| crystal | symmetry | case | method | remark | result | lab value |
|---|---|---|---|---|---|---|
| GaBIn2P4 | P-4m2 | 2 + 2 superlattice | PET-MAD-S 1.6 (machine-learned potential) | - | cell volume per atom 20.3 Å^3/atom | - |
| tetragonal Ca1 F4 I4 Pb1 Sn2 | P4mm | (2+2) SL | rev-vdW-DF2 | - | theoretical band gap 1.36 eV | - |
| monoclinic Al1 Ga1 In2 N4 | Cm | (1+1) SL | GGA-PBEsol | - | crystallographic density Dx 6.067 g/cc; average nearest-neighbor distance 1.976 Å; lattice parameter along the a axis 12.24 Å; b 3.327 Å; lattice constant c 5.810 Å; ∠(a, c) of the conventional cell 117.8 ° | - |
| CoPdSbAs | Pmm2 | - | r²SCAN | - | electronic density of states near the Fermi level (within about 0.4 eV) 0.564 states/eV per atom | - |
| tetragonal Cd1 Mg1 O2 | P-4m2 | - | mBJ | - | electron band mass 0.39 m₀ | - |
| Ce2TeI2 | - | sheet, two layers, parallel, I over Te | PBE+D3(BJ) | - | lattice parameter along the a axis 4.350 Å; average nearest-neighbor distance 3.146 Å; geometric thickness (center to center of the outermost atoms) 18.59 Å; centre-to-centre interlayer spacing 10.92 Å | - |
| orthorhombic nickel monoboride (NiB) | Pnma | - | GGA-PBEsol | - | electronic density of states near the Fermi level (within about 0.4 eV) 0.410 states/eV per atom | - |
| rhombohedral Ag1 F4 Y1 | R-3m | - | SevenNet-l3i5+D3(BJ) (machine-learned potential) | - | enthalpy of formation -3.08 eV per atom | - |
| trigonal S4 Sn1 Zr1 | P3m1 | - | PBE+D3(BJ) | - | cell volume per atom 22.3 Å^3/atom | - |
| tetragonal Al1 In1 Mn1 Ni1 | P4/mmm | (2+2) SL | PET-OMat-S (machine-learned potential) | - | enthalpy of formation -0.19 eV per atom | - |
| hexagonal Li1 S1 Sc1 Se1 | P-6m2 | (3+3) SL | PET-MAD-S 1.6 (machine-learned potential) | - | cell volume per atom 22.4 Å^3/atom | - |
| tetragonal As1 Ga4 P1 Sb2 | P-4m2 | (1+1) SL | PET-OMat-S+D3(BJ) (machine-learned potential) | - | cell volume per atom 25.1 Å^3/atom | - |
| tetragonal Ge1 Mg4 Si1 | P4/nmm | (2+2) SL | GGA-PBE | - | cell volume per atom 22.3 Å^3/atom | - |
| Br1 Cl1 Ni1 | - | 2D form, 2L, θ = 180°, Cl atop Br | MS2 | - | maximum spin magnetic moment on a single atom 1.587 μ_B | - |
| ZrTiSi2 | P21/m | - | r²SCAN | - | lattice parameter along the a axis 5.169 Å; b 3.712 Å; lattice constant c 6.793 Å; crystallographic density Dx 4.976 g/cc; average nearest-neighbor distance 2.540 Å; ∠(a, c) of the conventional cell 91.21 ° | - |
| hexagonal Cu2 Ga1 In1 O4 | P-6m2 | (2+2) SL | RPBE+D3 | doubtful | hole eff. mass (directional harmonic avg.) 3.114 m₀ | - |
| chalcopyrite zinc germanium diphosphide | I-42d | - | GGA-PBEsol | - | electron band mass 0.35 m₀ | - |
| trigonal In1 O3 Sc1 | P3m1 | (1+1) SL | MACE-MPA-0 (machine-learned potential) | - | highest zone-center phonon frequency of the computed cell 542.6 cm⁻¹ | - |
| tetragonal Br6 Cs1 Rb1 Sn2 | P4/mmm | (2+2) SL | GGA-PBE | - | hole eff. mass (directional harmonic avg.) 0.069 m₀ | - |
| orthorhombic Ge1 O2 Sn1 Sr6 | Pmma | (2+2) SL | PBE+D3 | - | theoretical band gap 0.00 eV | - |
| trigonal As1 Mg3 P1 | P-3m1 | (2+2) SL | GGA-PBE | - | theoretical band gap 1.06 eV | - |
| tetragonal rubidium niobate (RbNbO3) | P4mm | - | HSE06@PBE | - | theoretical band gap 3.56 eV | - |
| orthorhombic B8 Mo1 W1 | Pmmm | (1+1) SL | r²SCAN | - | enthalpy of formation -0.15 eV per atom | - |
| MoTe2 | - | sheet | LDA | - | electron affinity 3.88 eV | - |
| CdMgZn2S4 | P-42m | - | GGA-PBE | - | hole eff. mass (directional harmonic avg.) 0.437 m₀ | - |
| cubic Co2 Sn1 V1 | Fm-3m | - | GGA-PBEsol | - | crystallographic density Dx 9.133 g/cc; average nearest-neighbor distance 2.570 Å; lattice parameter along the a axis 5.935 Å; mean V–neighbor distance (8 nearest neighbors) 2.570 Å | a = 5.96 Å (L2_1 Heusler) |
| cubic Sb1 Sn1 Ta6 | Pm-3 | (1+1) SL | SCAN | doubtful: it includes the strain energy of another functional's geometry | enthalpy of formation -0.13 eV per atom | - |
| Ni4PtGeSi2 | Pmm2 | 1 + 1 superlattice | GGA-PBE | doubtful: the average over energy may be far from the value at the Fermi level itself, and can even change the other way | electronic density of states near the Fermi level (within about 0.4 eV) 0.602 states/eV per atom | - |
| monoclinic Ge3 Ni2 Pd2 Si1 | Pm | (2+2) SL | GGA-PBEsol | - | electronic density of states near the Fermi level (within about 0.4 eV) 0.301 states/eV per atom | - |
| Ga1 In1 Se1 Te1 | - | 2D form, 2L, parallel, top-layer Se over bottom-layer Te | PBE+D3(BJ) | doubtful | electron affinity 4.49 eV | - |
| niobium(IV) sulfide (NbS2) | - | 2D form, 2L, θ = 180°, S atop Nb | vdW-DF-cx | - | vacuum work function 6.21 eV | - |
| TaNbP2 | Imm2 | - | PET-OMat-S (machine-learned potential) | - | enthalpy of formation -0.96 eV per atom | - |